* tantalum(IV) oxide [I4$_1$/a]: DFT (r2SCAN) Ta–O nearest-neighbor distance 1.95 Å